crystal, symmetry, system, functional, result
ZnInAsSe, "R3m, No. 160", Sn_As center, "the study of a defect (r2SCAN+rVV10, against HSE06's band edges)", "defect formation energy E_f (E_F at midgap, most favorable chemical potentials) 1.43 eV"
BaCa6O(PO4)4, "R-3m, No. 166", Na_i center, "the study of a defect (r2SCAN, against HSE06's band edges)", "defect formation energy E_f (E_F at midgap, most favorable chemical potentials) 1.29 eV; ΔE_f of the interstitial (E_F at mid-gap, μ of the pure element) 0.64 eV"
calcium zirconium fluoride (Ca5Zr3F22), "P21212, No. 18", Zn_i center, "the study of a defect (r2SCAN, against HSE06's band edges)", "defect formation energy E_f (E_F at midgap, most favorable chemical potentials) -0.01 eV; ΔE_f of the interstitial (E_F at mid-gap, μ of the pure element) -0.01 eV"
14H-SiC, P3m1, interstitial Be, "the study of a defect (r2SCAN, against HSE06's band edges)", "defect formation energy E_f (E_F at midgap, most favorable chemical potentials) 1.82 eV; ΔE_f of the interstitial (E_F at mid-gap, μ of the pure element) 1.69 eV"
Ag2HgGeTe2S2, "C2, No. 5", Li_i center, "the study of a defect (r2SCAN+rVV10, against HSE06's band edges)", "defect formation energy E_f (E_F at midgap, most favorable chemical potentials) 0.49 eV; ΔE_f of the interstitial (E_F at mid-gap, μ of the pure element) -1.69 eV"
MgB9N, "R-3m, No. 166", F_i center, "the study of a defect (r2SCAN, against HSE06's band edges)", "defect formation energy E_f (E_F at midgap, most favorable chemical potentials) 3.67 eV; ΔE_f of the interstitial (E_F at mid-gap, μ of the pure element) -1.07 eV"
HfTi3O8, P2/c, Ni on Ti's site, "the study of a defect (r2SCAN, against HSE06's band edges)", "defect formation energy E_f (E_F at midgap, most favorable chemical potentials) 1.03 eV; formation energy of the defect on its preferred site (Fermi level at midgap, most favourable chemical potentials) 0.72 eV"
barium hafnium oxide (Ba4HfO6), "R-3c, No. 167", Bi_Hf center, "the study of a defect (r2SCAN, against HSE06's band edges)", "defect formation energy E_f (E_F at midgap, most favorable chemical potentials) -0.19 eV"
Cu6Zn3Sn3Se4S8, "Cm, No. 8", Ag_i center, "the study of a defect (r2SCAN, against HSE06's band edges)", "defect formation energy E_f (E_F at midgap, most favorable chemical potentials) 1.49 eV; ΔE_f of the interstitial (E_F at mid-gap, μ of the pure element) 1.49 eV"
TeSO4, "Cc, No. 9", Ga_Te center, "the study of a defect (r2SCAN, against HSE06's band edges)", "defect formation energy E_f (E_F at midgap, most favorable chemical potentials) 1.44 eV"
tantalum vanadium oxide (Ta9VO25), "I-4, No. 82", Sn_V center, "the study of a defect (r2SCAN, against HSE06's band edges)", "defect formation energy E_f (E_F at midgap, most favorable chemical potentials) 1.58 eV"
ordered Sc0.25Ga0.75N, "Cm, No. 8", Pd_i center, "the study of a defect (r2SCAN, against HSE06's band edges)", "defect formation energy E_f (E_F at midgap, most favorable chemical potentials) 5.15 eV; ΔE_f of the interstitial (E_F at mid-gap, μ of the pure element) 4.12 eV"
wolframite indium tantalate, -, Co_i center, "the study of a defect (r2SCAN, against HSE06's band edges)", "defect formation energy E_f (E_F at midgap, most favorable chemical potentials) 0.78 eV; ΔE_f of the interstitial (E_F at mid-gap, μ of the pure element) 0.78 eV"
wurtzite ZnO, P63mc, interstitial Cu, "the study of a defect (r2SCAN, against HSE06's band edges)", "defect formation energy E_f (E_F at midgap, most favorable chemical potentials) 1.99 eV; ΔE_f of the interstitial (E_F at mid-gap, μ of the pure element) 1.99 eV"
ordered Ga1.75Al0.25O3, "P-1, No. 2", P_i center, "the study of a defect (r2SCAN, against HSE06's band edges)", "defect formation energy E_f (E_F at midgap, most favorable chemical potentials) 2.05 eV; ΔE_f of the interstitial (E_F at mid-gap, μ of the pure element) 1.32 eV"
strontium niobium oxide (SrNb8O14), "Pbam, No. 55", Al_i center, "the study of a defect (r2SCAN, against HSE06's band edges)", "defect formation energy E_f (E_F at midgap, most favorable chemical potentials) -0.13 eV; ΔE_f of the interstitial (E_F at mid-gap, μ of the pure element) -2.11 eV"